a-InGaZnO₄ (6.9 OH/nm²), reaction O-H* + SnMe(NMe2)3 → O-SnMe(NMe2)2* + HNMe2 (first ligand exchange), 1.16 nm² cell by rev-vdW-DF2//r2SCAN+rVV10 (remark: not checked against measurements; one patch of a glass that a learned potential made) => adsorption energy before reaction (negative if bound) -1.69 eV, reaction energy (from the separated reactants to the separated products) -1.89 eV, reaction energy (from the separated reactants to the adsorbed products, before desorption) -2.71 eV, desorption energy of the gaseous product 0.83 eV
interstitial H near the interface of nitrided SiO2 on Si(110), 9.4 Å into the Si from interface 1, bonded to 2 Si at charge +1, bonded to 1 Si at charge -1 by HSE06 (remark: one site in one model; its depth differs with its charge; this method missed its lab check) => effective correlation energy U (charge 0) -0.23 eV
ferroelectric Pca2_1 ZrO₂(001) film sandwiched between W(110) electrodes under short-circuit conditions, 8 cation planes thick, bcc W strained to fit the film, abrupt single-domain model, polarization counted from cubic fluorite, with 1/2 N added for each outermost cation at its top interface by TASK on r2SCAN+rVV10 geometries (remark: not checked against measurements) => difference between the polarities in the two interfaces' mean electron barrier (polarized up minus down) -0.22 eV
surface site with coordination number 5 on α-AlF₃(011̄2), ligand transfer F* + SiCl(CH3)3 → Cl* + SiF(CH3)3, which hands Cl to a top Al atom (originally bonded to 5 F), 1.92 nm² cell by HSE06-D3(BJ)//r2SCAN+rVV10 (remark: not checked against measurements) => adsorption energy before reaction (negative if bound) -1.09 eV, reaction energy (from the separated reactants to the adsorbed products, before desorption) -1.09 eV